Computed values

Si dangling bond (backed by two Si and one Ge) with Sb in place of the Si near the interface of SiO2 on Si0.5Ge0.5(001) strained to Si, 0.8 angstroms inside the Si0.5Ge0.5 from interface 2 by r2SCAN meta-GGA (remark: one site in one model; not checked against measurements) -> passivation reaction energy (negative if exothermic) exchanging atoms with rhombohedral Sb and Si (Fermi level at mid-gap of Si0.5Ge0.5) -1.03 eV